First-principles data

* BaBe3O4 (space group P-62c): DFT-PBE mass density 4.270 g/cm³, average nearest-neighbor distance 1.744 angstrom, unit-cell edge length a 4.694 angstrom, lattice parameter c 9.310 angstrom, average distance from the Ba site to its 17 nearest neighbors 2.943 angstrom
* TiCu (space group P-6m2), under 5 GPa pressure: DFT-PBEsol unit-cell edge length a 2.610 angstrom, lattice parameter c 4.489 angstrom, mass density 6.985 g/cm³, average nearest-neighbor distance 2.610 angstrom, distance from copper to the closest atom in its first coordination shell 2.610 angstrom, maximum first-shell bond length around copper 2.703 angstrom; vs experimental value: TiCu (amorphous) at ambient pressure: density 6.25 g/cm³
* Rb6AuCuO2 (space group P-6m2), under biaxial strain of +3.6% in the (0001) plane: DFT-PBEsol relative change in the (0001) interplanar spacing -0.288 %
* Zr2N (space group P42/mnm), under biaxial strain of -3% in the (001) plane: DFT-PBEsol relative change in the (001) interplanar spacing 1.921 %
* AgCu3O2 (space group R-3m): DFT-PBEsol heat of formation -0.35 eV atom⁻¹
* Fe3Rh (space group Fm-3m), lattice parameters set to Fe3Al values: DFT-PBEsol wavenumber of the lowest-lying optical phonon at the Brillouin zone centre (negative if imaginary) 251.5 cm^-1
* BaCaZr2O6 (space group P4/mmm): DFT (LDA) cell volume per atom 13.7 Å³ per atom
* zinc-blende SiGe (space group F-43m), at 6 GPa: PBEsol+D3(BJ) calculated minimum vertical band gap 2.523 eV
* HfZrN2 (space group P3m1): PET-MAD-S 1.6 (machine-learned potential) transverse sound velocity v_t of the polycrystalline aggregate 4.059 km s⁻¹, Debye temperature derived from elastic moduli 586.0 K
* ZrTiVN3 (space group P3m1), -0.8% strain applied along the [1-100] axis: DFT (LDA) near-Fermi-level density of states (DOS, window half-width ≈ 0.2 eV) 0.508 states/eV per atom
* GaAl3S6 (space group R3), +1.6% biaxial strain in the (0001) plane, other dimensions held: DFT-PBE wavenumber of the lowest-lying optical phonon at the Brillouin zone centre (negative if imaginary) 103.1 cm^-1, one-third of the trace of the high-frequency dielectric tensor 8.163, n_∞ (orientational average) 2.857
* AuGaS2 (space group P3m1): DFT (LDA) cell volume per atom 20.6 Å³ per atom
* GeSiC2 (space group P3m1), under biaxial strain of +2% in the (0001) plane: DFT (LDA) calculated minimum vertical band gap 2.976 eV
* Al5As4Sb (space group Cm): DFT-PBEsol average distance from the Al site to its 4 nearest neighbors 2.503 angstrom
* zinc-blende AlP: DFT-PBEsol isotropic Poisson ratio (VRH) 0.277, Vickers hardness H_V from an empirical formula 6.870 GPa, isotropic aggregate V_P 7.932 km s⁻¹, transverse sound velocity v_t of the polycrystalline aggregate 4.406 km s⁻¹, Debye temperature derived from elastic moduli 533.5 K; vs experimental value: Knoop hardness 500 kgf/mm², or 4.9 GPa (zincblende), Debye temperature 687 K (300 K)
* PbAs2S4 (space group Pnma): DFT-PBE hole effective mass (harmonic mean over directions) 0.853 mₑ